{"formula": "tetragonal KF2", "sg": "P4/mmm", "xc": "DFT-PBE", "density [g cm⁻³]": 2.31, "signed distance to the hull of all other phases (positive above) [meV/atom]": 25, "E_coh per atom [eV per atom]": 2.94}
{"formula": "cubic LiRhBi3", "sg": "I23", "xc": "r²SCAN+D4", "density [g cm⁻³]": 10.09, "signed distance to the hull of all other phases (positive above) [meV/atom]": 148, "electronic density of states at the Fermi level N(EF) [per eV per atom]": 0.40}
{"formula": "tetragonal HoPt2Ge2", "sg": "I4/mmm", "xc": "DFT-PBE", "density [g cm⁻³]": 12.35, "signed distance to the hull of all other phases (positive above) [meV/atom]": 92, "electronic density of states at the Fermi level N(EF) [per eV per atom]": 0.52}
{"formula": "trigonal HgTlSi7As", "sg": "P3m1", "xc": "r²SCAN+rVV10", "density [g cm⁻³]": 4.90, "signed distance to the hull of all other phases (positive above) [meV/atom]": 85, "E_coh per atom [eV per atom]": 3.93, "electronic density of states at the Fermi level N(EF) [per eV per atom]": 0.07}
{"formula": "tetragonal Sc2MnRh5B2", "sg": "P4/mbm", "xc": "DFT-PBE", "density [g cm⁻³]": 8.42, "signed distance to the hull of all other phases (positive above) [meV/atom]": -19, "E_coh per atom [eV per atom]": 6.08, "electronic density of states at the Fermi level N(EF) [per eV per atom]": 0.41}
{"formula": "orthorhombic Sc2S3", "sg": "Fddd", "xc": "DFT-r2SCAN", "density [g cm⁻³]": 2.89, "signed distance to the hull of all other phases (positive above) [meV/atom]": -126, "E_coh per atom [eV per atom]": 5.58, "lab value": "density 2.96 g/cm³ (orthorhombic, powder, x-ray diffraction), cohesive energy 5.71 eV per atom (heats of formation)"}
{"formula": "Cs2Cd5S6", "sg": "Pm", "xc": "DFT-r2SCAN", "density [g cm⁻³]": 4.51, "signed distance to the hull of all other phases (positive above) [meV/atom]": 114, "E_coh per atom [eV per atom]": 2.74}
{"formula": "tetragonal Rb2CuF6", "sg": "I4/mmm", "xc": "DFT-r2SCAN", "density [g cm⁻³]": 3.85, "signed distance to the hull of all other phases (positive above) [meV/atom]": -35, "E_coh per atom [eV per atom]": 3.40}
{"formula": "trigonal Mg2HgF6", "sg": "P-31m", "xc": "DFT-PBEsol", "density [g cm⁻³]": 5.25}
{"formula": "triclinic Ra2AgO3", "sg": "P-1", "xc": "DFT-r2SCAN", "density [g cm⁻³]": 8.33, "signed distance to the hull of all other phases (positive above) [meV/atom]": 125, "E_coh per atom [eV per atom]": 4.17}
{"formula": "hexagonal Ni2HgBi2Sb", "sg": "P63/mmc", "case": "without spin polarization", "xc": "DFT-r2SCAN", "density [g cm⁻³]": 10.11, "E_coh per atom [eV per atom]": 2.86, "electronic density of states at the Fermi level N(EF) [per eV per atom]": 0.384}
{"formula": "tetragonal KMn2InTe4", "sg": "I-42m", "xc": "r²SCAN+rVV10", "density [g cm⁻³]": 4.70, "signed distance to the hull of all other phases (positive above) [meV/atom]": 120, "E_coh per atom [eV per atom]": 3.16}
{"formula": "Ra2GdBiO6", "sg": "Fm-3m", "xc": "DFT-r2SCAN", "density [g cm⁻³]": 9.09, "signed distance to the hull of all other phases (positive above) [meV/atom]": -117, "E_coh per atom [eV per atom]": 5.21}
{"formula": "NbBr4", "sg": "C2/m", "xc": "optB86b-vdW", "density [g cm⁻³]": 4.78, "lab value": "NbBr4 (phase not stated): density 4.72 g/cm³"}
{"formula": "monoclinic Tl2U2O7", "sg": "C2/m", "xc": "DFT-r2SCAN", "density [g cm⁻³]": 8.27, "E_coh per atom [eV per atom]": 5.82}
{"formula": "BaNbO2F3", "sg": "P4/nmm", "xc": "r²SCAN+rVV10", "density [g cm⁻³]": 5.51, "signed distance to the hull of all other phases (positive above) [meV/atom]": 41, "E_coh per atom [eV per atom]": 6.05}
{"formula": "monoclinic FePdF5", "sg": "C2", "xc": "r²SCAN+U", "density [g cm⁻³]": 4.74, "signed distance to the hull of all other phases (positive above) [meV/atom]": 43}
{"formula": "monoclinic Y2OsIr3B4", "sg": "C2", "xc": "DFT-PBE", "density [g cm⁻³]": 11.12, "E_coh per atom [eV per atom]": 7.07, "electronic density of states at the Fermi level N(EF) [per eV per atom]": 0.44}
{"formula": "SmCd3", "sg": "Pm-3m", "xc": "DFT-r2SCAN", "density [g cm⁻³]": 8.23, "signed distance to the hull of all other phases (positive above) [meV/atom]": 73, "electronic density of states at the Fermi level N(EF) [per eV per atom]": 0.90}
{"formula": "orthorhombic VO2", "sg": "Pbcn", "xc": "DFT-PBEsol", "density [g cm⁻³]": 4.83, "electronic density of states at the Fermi level N(EF) [per eV per atom]": 0.44, "lab value": "VO2 (P21/c): density 4.65 g/cm³"}
{"formula": "cubic Li2PtAu", "sg": "Fm-3m", "xc": "r²SCAN+rVV10", "density [g cm⁻³]": 12.88, "signed distance to the hull of all other phases (positive above) [meV/atom]": 56, "E_coh per atom [eV per atom]": 3.78, "electronic density of states at the Fermi level N(EF) [per eV per atom]": 0.19}
{"formula": "hexagonal Tc2NiBe3", "sg": "P63/mmc", "xc": "DFT-r2SCAN", "density [g cm⁻³]": 7.75, "E_coh per atom [eV per atom]": 5.16, "electronic density of states at the Fermi level N(EF) [per eV per atom]": 0.557}
{"formula": "tetragonal Li3AuS2", "sg": "P42/mcm", "xc": "DFT-r2SCAN", "density [g cm⁻³]": 4.47, "signed distance to the hull of all other phases (positive above) [meV/atom]": 19, "E_coh per atom [eV per atom]": 3.50}
{"formula": "hexagonal Li2S", "sg": "P-62m", "xc": "DFT-r2SCAN", "density [g cm⁻³]": 1.78, "signed distance to the hull of all other phases (positive above) [meV/atom]": 73, "E_coh per atom [eV per atom]": 3.47, "lab value": "Li2S (Fm-3m): density 1.66 g/cm³, cohesive energy 3.59 eV per atom (heats of formation)"}
{"formula": "rhombohedral Li3AgF5", "sg": "R-3c", "xc": "DFT-r2SCAN", "density [g cm⁻³]": 3.95, "E_coh per atom [eV per atom]": 3.66}
{"formula": "hexagonal LaRh3CuP", "sg": "P-6m2", "xc": "DFT-r2SCAN", "density [g cm⁻³]": 9.18, "E_coh per atom [eV per atom]": 5.35, "electronic density of states at the Fermi level N(EF) [per eV per atom]": 0.547}
{"formula": "tetragonal Li2SrGeS4", "sg": "I-42m", "xc": "DFT-r2SCAN", "density [g cm⁻³]": 2.98, "signed distance to the hull of all other phases (positive above) [meV/atom]": -40, "E_coh per atom [eV per atom]": 4.02, "lab value": "density 3.027 g/cm³ (tetragonal, X-ray density)"}
{"formula": "rhombohedral MnPSe3", "sg": "R-3", "xc": "r²SCAN+rVV10", "density [g cm⁻³]": 4.57, "signed distance to the hull of all other phases (positive above) [meV/atom]": -61, "E_coh per atom [eV per atom]": 3.52}
{"formula": "CuNiCl4", "sg": "I-4", "xc": "DFT-r2SCAN", "density [g cm⁻³]": 2.98, "E_coh per atom [eV per atom]": 3.03}
{"formula": "monoclinic TlFe2VS4", "sg": "Cm", "xc": "r²SCAN+rVV10", "density [g cm⁻³]": 4.21, "E_coh per atom [eV per atom]": 4.38}
{"formula": "Y2GeCl2", "sg": "R-3m", "xc": "r²SCAN+rVV10", "density [g cm⁻³]": 4.06, "E_coh per atom [eV per atom]": 5.03}
{"formula": "tetragonal RbAgCdTe2", "sg": "I-4m2", "xc": "DFT-r2SCAN", "density [g cm⁻³]": 5.69, "signed distance to the hull of all other phases (positive above) [meV/atom]": -4, "E_coh per atom [eV per atom]": 2.55}